Computed values

formula & space group & case & functional & remark & average phonon-defect scattering rate at 1 THz due to the mass difference only [ns⁻¹] \\
\hline
beta-Ga2O3 & C2/m & S on O's site, threefold (two octahedral Ga neighbors) O site, charge +2, S relaxed off the site, no free-carrier scattering, 1e20 defects/cm³ & HSE06 (partly with r2SCAN force constants) + T-matrix and Boltzmann transport & the same calculation in r2SCAN missed its lab check on dopants that give free carriers; the longest shear waves are probably too slow & 0.0040 \\